Simulation summary

The (100) surface of D022 TiAl3 (5.7 Å slab) was studied in DFT-PBE (remark: doubtful: it includes the strain energy of another functional's geometry), where its surface energy σ equals 1.79 J m-2.